Calculated properties

transition-state theory on r2SCAN+rVV10 (no better than guessing on published processes) run on bare W(110) versus hydroxylated wurtzite ZnO(0001), with 5.6 bridging OH per nm², initial uptake of tetrakis(dimethylamido)hafnium with no inhibitor, precursor at 10 Pa (remark: this method missed its lab check on sticking probabilities; first steps on ideal surfaces, not a film's selectivity; this approach missed its lab check on selectivity; uptake on W(110) may be too high; uptake on ZnO may be too high) finished: log10 of the W(110)/ZnO uptake rate ratio at 150 °C = 0.0, log10 of the W(110)/ZnO uptake rate ratio at 250 °C = 0.0, log10 of the W(110)/ZnO uptake rate ratio at 350 °C = 0.0